Computed values

crystal; symmetry; system; method; result
tetragonal ordered Mo0.5W0.5O3; P4mm, no. 99; -; CHGNet 0.3.0 (machine-learned potential); highest zone-centre vibration of the computed cell 1001 cm⁻¹
trigonal ordered WS0.5Se1.5; P3m1, no. 156; Sb_Se (site 2 of 3), 1 out of 12; PBE+D3(BJ); "lattice constant a 3.262 Å; lattice constant c 12.62 Å; mean distance from the doped site to its 3 nearest neighbours 2.757 Å; change in volume per atom 0.846 %"